compound  symmetry  system  method  remark  result
hafnon (hafnium orthosilicate)  -  B_Si–B_Si center, charge -1, spin 1/2, about C1 symmetry, nucleus: Si with 4 O at 1.62 to 1.63 Å, 3.21 Å from the atom with the most spin  r2SCAN on HSE06 geometries  this charge is never the stable one  net spin on the atom (in its Voronoi cell) -0.001 electrons
ordered Hf0.5Zr0.5O2  Pc  H_i–C_O center, on the O site with 2 Hf + 1 Zr neighbours at a mean 2.11 Å, net spin 1 μB at charge +2 and 0 μB at charge +1, in a metastable form at charge +1  HISS  it has rearranged away from the named sites; one charge is never the lowest (negative U); the host also self-traps holes; such values missed their lab check  emission width at 0 K (hole capture at charge +1) 0.57 eV
NH2/H-terminated GaN(10-10) (NH2 on every top Ga, H on every top N) with 4.1 HCl nm⁻² adsorbed  -  removal of one surface atom as GaCl3(g), 0.99 nm² cell  r2SCAN+rVV10  not checked against measurements; an upper bound  removal energy (at the easiest site found, with any ligands taken from the surface) 5.04 eV
4H-carborundum  -  Cu_Si, 4H polytype, hexagonal (h) Si site, charge -2, 1 unpaired electron, no free-carrier scattering, 1e20 defects/cm³  PBEsol (partly with r2SCAN force constants) + T-matrix and Boltzmann transport  the same calculation in r2SCAN missed its lab check on dopants that give free carriers; the defect's scattering is probably a little low; leaves out scattering by the defect's spin or reorientation; rough, as its electronic state depends on the k-points; sensitive to a small gap between the defect's levels  mean phonon-defect scattering rate (2 THz) 1.6 ns⁻¹; mean phonon-defect scattering rate (3 THz) 12 ns⁻¹; mean phonon-defect scattering rate (4 THz) 180 ns⁻¹; mean phonon-defect scattering rate (6 THz) 210 ns⁻¹; mean phonon-defect scattering rate (8 THz) 140 ns⁻¹; mean phonon-defect scattering rate (12 THz) 120 ns⁻¹
ordered Mg0.25Zn0.75Se  P-43m  W_Mg, an ordered alloy  r2SCAN with HSE06 band edges  spin-orbit coupling matters here, and is left out; less sure for a partly filled d or f shell; the host's gap may be too narrow  transition level above valence band (+2/+1) 1.53 eV; transition level below conduction band (+2/+1) 1.10 eV; transition level above valence band (+1/0) 2.15 eV; transition level below conduction band (+1/0) 0.49 eV
amorphous multicomponent oxide with In, Ga and Zn cations in a mole ratio of 3:1:1  -  O atom (neighbours Ga at 1.82 Å (which has 4 O), Zn at 2.04 Å (4 O), In at 2.20 Å (6 O), In at 2.64 Å (5 O); 2.39 Å from the defect) at interstitial H (charge -1; as H on metal; nearest metals Zn at 1.9 Å, In at 1.9 Å, In at 2.1 Å, In at 3.1 Å and In at 3.2 Å)  LAK on r2SCAN geometries  such values missed their lab check; a learned potential made the glass; usually not the lowest form at this charge; includes a lasting rearrangement of the glass; the sign means little, as η is near 1  quadrupole coupling C_Q of ¹⁷O 1.76 MHz; field-gradient asymmetry η 0.99
cleavage of the Si–O bond in Si(CH3)(OH)2-OSiH3, a molecular model of low-k organosilicate glass, by aqueous H3PO4 + H3O⁺  -  3 further explicit waters, etchant at 1 mol/L, its parts already together, associative path  LC-ωPBE-D3(BJ)/SMD//B3LYP-D4  this method missed its lab check  Gibbs energy of the reactant complex relative to the separated reactants (25 °C) 17.7 kJ/mol; Gibbs energy of the first transition state relative to the separated reactants (Si-O forms and H transfer, 25 °C) 81.8 kJ/mol; Gibbs energy of the intermediate relative to the separated reactants (adduct, 25 °C) 75.7 kJ/mol; Gibbs energy of the second transition state relative to the separated reactants (Si-O breaks and H transfer, 25 °C) 78.3 kJ/mol; Gibbs energy of the product complex relative to the separated reactants (25 °C) 38.9 kJ/mol
a-In-Zn-O (cation ratio In:Zn = 1:3)  -  Zn atom (bonded to 4 O; 3.95 Å from the defect) at an O vacancy holding one H (charge +1; as H on metal; the missing O was bonded to 3 In and 1 Zn; nearest metals In at 2.0 Å, In at 2.3 Å, Zn at 2.6 Å, In at 2.7 Å and In at 3.6 Å)  HSE06 on r2SCAN geometries  such values missed their lab check; a learned potential made the glass  quadrupole coupling C_Q of ⁶⁷Zn 26.8 MHz